Computed values

According to r²SCAN, SrLa2Nb2WO12 (#15) (temperature: 1500, phases: crystal) has a volume of the crystal at 1500 K, by ab initio dynamics of 14.98 Å³ per atom.